First-principles data

molybdenum substituted for silicon at the (131) twin boundary in C54-structured TiSi₂, on the Si site 1.4 Å from the boundary plane, 1 solute atom per 0.73 nm², a < b < c setting
functional: r2SCAN
remark: not checked against measurements
segregation energy relative to a substitutional site in bulk TiSi₂ (negative = favorable segregation): -0.62 eV